First-principles data

We ran r2SCAN+rVV10 on the reaction SiH4(g) + H* → SiH3* + H2(g) (exchange with a surface group; the molecule's Si atom gives one of its own H atoms to the leaving group, and takes the surface's) at a surface Si atom on H-covered Si(001)-2×1, strained by +1.5% in its plane (2.44 nm² cell) (remark: not checked against measurements) and found that its energy of adsorption before reaction, with negative values for bound states is -0.20 eV, its reaction energy after desorption of the gaseous product, relative to the separated reactants is -0.17 eV, its energy of reaction from isolated reactants to adsorbed products, before any product desorbs is -0.19 eV and its desorption energy of the volatile product is 0.02 eV.